Simulation summary

Task: estimate the RPBE//rev-vdW-DF2 result for the loss of one O atom from adsorbed MoO2Br2 to the Mo(321) surface, leaving MoOBr2* and O*, at a bromine precoverage of 6.3 atoms per nm² (surface cell area 1.11 nm²) (remark: the layer rearranges into a higher form than its reference, and a lower one may exist).
Answer: forward activation barrier from the adsorbed reactant 0.61 eV, TS energy vs. gas-phase reactant -0.22 eV and coverage-induced shift of the transition-state energy from its clean-surface value, both relative to the gas phase 3.97 eV

Q: What does r2SCAN give for CdTe:Cl (F-43m, N_Cl = 2.3×10²⁰ cm⁻³, 1.56% of Te sites) (periodic doping, neutral charge state, lattice vectors held at pristine r2SCAN+rVV10 values, SOC off) (remark: not checked against measurements)?
A: The Fermi velocity relative to that of the undoped band, corrected for supercell zone folding is 0.94, the band-unfolding weight on the Fermi surface is 78 %, the Cl-derived fraction of the band at the Fermi level EF is 2.1 % and the projected weight of the undoped band on the atom to be replaced, at the Fermi surface is 0.9 %.

Q: What does ωB97M-V//r2SCAN+rVV10 give for the reaction Zn* + 2 F* + HBr(g) → ZnFBr(g) + HF(g) at the added Zn atom (originally bonded to 5 F) on ZnF2(110) with an extra ZnF2 formula unit (1.65 nm² surface cell) (remark: r2SCAN+rVV10 missed its lab check on which materials etch)?
A: The overall reaction energy per atom removed is 1.54 eV.

Task: estimate the ωB97M-V//r2SCAN+rVV10 result for the etch step *HfCl + HCl(g) → *HfCl-Cl + H (on 1 O), where Cl is shared with Hf (HCl splitting its H-Cl bond; once the site has reacted with 1 HCl) on adsorbate-free m-HfO2(-111) (1.31 nm² surface cell) (remark: not checked against measurements).
Answer: adsorption energy E_ads prior to reaction, with negative values for exothermic adsorption -0.66 eV

Q: What does r2SCAN give for a Zn atom (bonded to 4 O at 1.94 to 2.08 Å) in In-Ga-Zn oxide (amorphous, 1:1:2 metal atomic ratio) (quenched sample no. 7, free of defects) (remark: such values missed their lab check; a learned potential made the glass)?
A: The ⁶⁷Zn NQCC (C_Q) is 34.0 MHz and the electric field gradient asymmetry parameter is 0.81.

Q: What does HSE06 give for a Si vacancy near the interface of SiO2 on relaxed Si0.5Ge0.5(001) (0.8 Å into the Si0.5Ge0.5 from interface 2, at a site bonded to 1 Ge + 2 O + 1 Si) (remark: one site in one model)?
A: The total spin magnetisation in charge state +1 is 1 Bohr magnetons, the shortest O-Si distance across the vacancy in charge state +1 is 1.64 Å and the max. Hirshfeld spin per atom (Ge, q = +1) is 0.47 Bohr magnetons.

Task: estimate the ωB97M-V//ωB97X-D3(BJ) result for the gas-phase dissociative ionization e⁻ + La(NCO)3 → La(NCO)2 + NCO⁺ + 2 e⁻ (remark: not checked against measurements).
Answer: minimum energy thermochemically required for the reaction at 0 K 16.95 eV

Task: estimate the PW6B95-D3(BJ)//ωB97X-D3(BJ) result for OsO4 + HBr → OsO3(OH)Br (addition, gas phase) (remark: not checked against measurements).
Answer: reaction enthalpy ΔHr (298 K) 46.1 kJ mol⁻¹

Q: What does r2SCAN on HSE06 geometries give for the Tc_C defect in diamond (carbon) (charge 0, spin 1/2, about D2d symmetry, nucleus: C with 4 C at 1.52 to 1.55 Å, 3.92 Å from the atom with the most spin, mean of 4 alike) (remark: in a test radical the isotropic part was over 25% off the all-electron value)?
A: The ¹³C isotropic hyperfine parameter a_iso is 4.03 MHz and the ¹³C anisotropic hyperfine parameter b (A∥ = a + 2b) is 0.80 MHz.

Q: What does HSE06 on r2SCAN+rVV10 geometries give for layered hexagonal (held flat) Al0.67Sc0.33N with C on 2.08% of the anion sites and O on 2.08% of the anion sites (fully relaxed, single Al32Sc16CN46O SQS) (remark: this method missed its lab check)?
A: The calculated band gap Eg (counting any defect levels) is 2.36 eV.

Q: What does r2SCAN give for the Cl_As defect in zinc-blende boron arsenide (net charge +2 e)?
A: The distance of the chlorine atom from its nominal lattice position is 0.11 Å.

Q: What does r2SCAN give for cleavage through a sheet of Y on Al sites in the (111) plane of Al in Fm-3m (3.63 Y per nm² or 1 per 4 primitive cells of the plane, neutral cell, cut between atomic planes 2.30 Å apart, with Y in the crystal before cleaving) (remark: estimated from the stress that remains)?
A: The dilation normal to the plane of the sheet is 0.37 Å.

Task: estimate the ωB97M-V//r2SCAN+rVV10 result for the ligand transfer O* + GeF4 → O-GeF3* + F*, which hands F to a top Mg atom (originally bonded to 5 O) on unpassivated MgO(100) surface (1.41 nm² surface cell) (remark: not checked against measurements; a lower path may exist; the saddle may be that of another motion).
Answer: activation barrier relative to the adsorbed state 2.23 eV, transition state energy with respect to the separated reactants -0.11 eV and Ea,rev 0.03 eV

Q: What does r2SCAN give for an O atom (bonded to 2 In, 1 Ga and 1 Zn; 3.51 Å from the defect) at interstitial H (charge +1; as a hydroxyl; nearest metals Ga at 2.4 Å, Ga at 2.5 Å, Ga at 2.6 Å, In at 2.8 Å and Zn at 2.8 Å) in In-Ga-Zn oxide (amorphous, 2:3:1 metal atomic ratio) (remark: not checked against measurements; a learned potential made the glass; without the cell's charged background, about 0.2 eV higher per unit of positive charge; with the core hole its sign may differ)?
A: The ΔEB(O 1s, initial state) with respect to the pristine-film O average is -0.10 eV and the initial-state O 1s core-level binding energy shift relative to the same atom in the defect-free structure is 0.05 eV.

Q: What does r2SCAN+rVV10 give for the band of the N-H stretch of weakly hydrogen-bonded NH2 bonded to Hf and Si (the lower in wavenumber of 2 such; one mode per cell) at the reacting site after the step N-H* + HfI4 → N-HfI3* + HI on NH2/NH-terminated β-Si3N4(0001) (6.0 NH2 nm⁻², 6.0 NH nm⁻²) (cell area 1.5 nm²) (remark: such values missed their lab check in r2SCAN+rVV10; the product may have lower forms; rough for a hydrogen-bonded group)?
A: The anharmonicity-corrected wavenumber (Morse model) is 3088 cm⁻¹.

Task: estimate the r2SCAN result for the Fe_Ga–H_i complex in beta-gallium(III) oxide (global-minimum configuration found for each charge state) (remark: not checked against measurements).
Answer: relaxation volume in charge state +1 with the Fermi level at the valence band maximum 4.4 Å3 and relaxation volume ΔV_rel of the +1 charge state, Fermi energy at the conduction band edge 11.6 Å3

Q: What does optB86b-vdW on r2SCAN geometries give for the Sb_Au defect in gold in Fm-3m (remark: not checked against measurements)?
A: The dissolution energy of Sb, referenced to bulk Sb is 0.34 eV.

Task: estimate the HSE06 on r2SCAN geometries result for the nitrogen recoil atom in gallium(III) nitride in P6_3mc (wurtzite, coordinated by 4 Ga, 192-atom supercell at 0 K, recoil direction about 3° from [10-10] and 59° from the direction to a bonded neighbor, impact parameter 0.5 Å with the Ga atom 3.7 Å ahead, single trajectory at a recoil energy of 20.6 eV) (remark: not checked against measurements).
Answer: max. PE over trajectory frames (perfect lattice taken as zero) 16.70 eV

Task: estimate the PBEsol on r2SCAN geometries result for K diffusion by exchange with a vacancy in niobium trialuminide in I4/mmm (Al sublattice, paired with V_Al, rich limits at the elemental references or the onset of spontaneous vacancy formation, other compounds not considered) (remark: the same calculation in r2SCAN missed its lab check; an upper bound; diffusion in real samples may be far faster).
Answer: Q with thermal equilibrium vacancies (Nb-rich limit) 3.26 eV and Q with thermal equilibrium vacancies (Al-rich limit) 3.82 eV

Task: estimate the ωB97M-V/SMD//B3LYP-D4 result for transition state 3 in the aqueous-phase Si–Ge scission of the SiGe model cluster Si(GeH3)(OH)2-GeH3 by HF (2 further explicit waters, etchant at 1 mol/L, associative path; at this point: 2 H transfers).
Answer: central Si atomic charge (IAO) 1.61 e and q_IAO(leaving Ge) -0.22 e

Task: estimate the r2SCAN+rVV10 result for Rh on Hf's site in 1T-HfS2 in P-3m1 (remark: this charge state isn't settled).
Answer: nearest-neighbor Rh-S distance (charge state 0) 2.40 Å and off-center distance of the Rh dopant, charge state 0 0.03 Å

Task: estimate the TASK on r2SCAN+rVV10 geometries result for a wurtzite Al0.67Sc0.33N(0001) thin-film capacitor with its top and bottom Mo(110) electrodes shorted together (8 cation planes thick, ordered alloy with zigzag chains of the rarer cation, bcc Mo strained to fit the film, abrupt single-domain model, with 1 N removed and 1 O added for each outermost cation at its top interface, polarized toward the top interface) (remark: not checked against measurements).
Answer: top-interface n-type SBH change from its stoichiometric value -0.59 eV

Q: What does rev-vdW-DF2//r2SCAN+rVV10 give for the etch step (*Si)(*SiH)SiI2 → the surface without it + SiI2(g) (SiI2 leaving; once the site has reacted with 1 HI) on (110) surface of silicon with every outermost atom terminated by a single hydrogen atom (1.25 nm² surface cell) (remark: r2SCAN+rVV10 missed its lab check on desorption)?
A: The ΔE for the reaction giving separated products is 0.81 eV and the energy required to desorb the volatile reaction product is 0.62 eV.

Task: estimate the HSE06 on r2SCAN geometries result for As on Si's site at the Si core of the Lomer edge dislocation in SiC in F-43m (Burgers vector 1/2⟨110⟩, line along ⟨110⟩, glide plane (001), core structure: 5/7 ring, one defect per 12.3 Å of line) (remark: not checked against measurements; the crystal between the cell's cores is strongly sheared).
Answer: equilibrium charge state q at the dislocation core for EF = E_VBM + Eg/2 1 e and equilibrium charge state q in the bulk for EF = E_VBM + Eg/2 1 e

Task: estimate the binary-encounter-Bethe (BEB) theory on G0W0 levels//ωB97X-D3(BJ) result for gaseous MoCl2(OEt) (name: dichloro(ethoxo)molybdenum) (remark: not checked against measurements).
Answer: total cross section for ionization by electron impact at 10 eV 0.224 Å², total cross section for ionization by electron impact at 12 eV 0.752 Å², total cross section for ionization by electron impact at 15 eV 3.14 Å², total cross section for ionization by electron impact at 20 eV 7.60 Å², total cross section for ionization by electron impact at 30 eV 13.7 Å² and total cross section for ionization by electron impact at 50 eV 18.6 Å²

Task: estimate the HSE06 on r2SCAN geometries result for an In atom (bonded to 6 O at 2.10 to 2.42 Å) in amorphous InGaO_x (In/Ga = 3/1) (quenched sample no. 7, free of defects) (remark: such values missed their lab check, which had only other elements; a learned potential made the glass; the sign means little, as η is near 1).
Answer: ¹¹⁵In nuclear quadrupole coupling constant (C_Q) -235 MHz

Q: What does HSE06 give for one Ni adatom on unsupported puckered single-layer GeSe (remark: the same atoms are lower as another defect; not checked against measurements)?
A: The binding energy of the free neutral atom to the sheet (positive if bound) is 2.29 eV.

Q: What does r2SCAN give for a Ga atom (bonded to 5 O; 3.86 Å from the defect) at an O vacancy (charge +2; the missing O was bonded to 1 In and 2 Zn; nearest metals Zn at 2.0 Å, In at 2.0 Å, Zn at 2.1 Å, Ga at 3.5 Å and In at 3.7 Å) in In-Ga-Zn oxide (amorphous, 1:2:1 metal atomic ratio) (remark: not checked against measurements; a learned potential made the glass; includes a lasting rearrangement of the glass; without the cell's charged background, about 0.2 eV higher per unit of positive charge; with the core hole its sign may differ)?
A: The ΔEB(Ga 1s, initial state) with respect to the pristine-film Ga average is -0.06 eV and the initial-state Ga 1s core-level binding energy shift relative to the same atom in the defect-free structure is 0.32 eV.

Task: estimate the r2SCAN+rVV10//rev-vdW-DF2 result for CHOH adsorbed on a (10-15) ruthenium surface already carrying 1.8 acetylacetonate groups per square nanometer (1.69 nm² cell, acac: acetylacetonate) (remark: the same calculation in rev-vdW-DF2 missed its lab check on clean surfaces).
Answer: ΔEf (vs. CH4(g), H2O(g), H2(g)) 0.82 eV

Task: estimate the r2SCAN result for an O atom (bonded to 4 Zn; 3.96 Å from the defect) at interstitial H (charge +1; as a hydroxyl; nearest metals Zn at 2.2 Å, Zn at 2.3 Å, Zn at 2.4 Å, Zn at 2.5 Å and Zn at 2.6 Å) in amorphous InZnO_x (In/Zn = 1/5) (remark: not checked against measurements; a learned potential made the glass; without the cell's charged background, about 0.2 eV higher per unit of positive charge; with the core hole its sign may differ).
Answer: ΔEB(O 1s, initial state) with respect to the pristine-film O average 0.11 eV and initial-state O 1s core-level binding energy shift relative to the same atom in the defect-free structure 0.25 eV

Q: What does DLPNO-CCSD(T)/CBS//B3LYP-D4 plus ωB97M-V/SMD solvation give for NH3-promoted Si–N hydrolysis of the silicon nitride model cluster Si(NH2)2(OH)-NH2 in water (3 extra explicit H2O, [etchant] = 1 M, direct route, no adduct) (remark: this method missed its lab check)?
A: The Gibbs free energy of the reactant complex relative to the separated reactants at 25 °C is 22.0 kJ mol⁻¹, the ΔG(separated reactants → TS, 25 °C) for concerted Si–O formation, Si–N cleavage and H transfer is 65.6 kJ mol⁻¹ and the product-complex free energy at 25 °C, referenced to the free reactants is -31.0 kJ mol⁻¹.

Task: estimate the r2SCAN result for an O atom (bonded to 1 Ga and 2 Zn; 3.49 Å from the defect) at an O vacancy holding two H (charge 0; as two H on metals; the missing O was bonded to 1 Ga and 3 Zn; nearest metals Ga at 1.8 Å, Zn at 2.1 Å, Zn at 2.2 Å, Zn at 3.1 Å and Zn at 3.2 Å) in amorphous GaZnO_x (Ga/Zn = 1/2) (remark: not checked against measurements; a learned potential made the glass; includes a lasting rearrangement of the glass; with the core hole its sign may differ).
Answer: ΔEB(O 1s, initial state) with respect to the pristine-film O average -0.34 eV and initial-state O 1s core-level binding energy shift relative to the same atom in the defect-free structure -0.14 eV